Simulation summary

With HSE06 at r²SCAN's lattice, we obtain for substitutional antimony neighboring substitutional carbon in Si-I (-1 charge state, slightly distorted from C3v to Cs) a ⟨d(C–Si)⟩ (defect C, 3 neighbors, 64-site cell, 1 k-point) of 1.884 Å.